Formula  Symmetry  System  Method  Theoretical electronic band gap [eV]
HfTi3N2  Amm2, orthorhombic  +1% (010) biaxial strain  r2SCAN+rVV10  0.00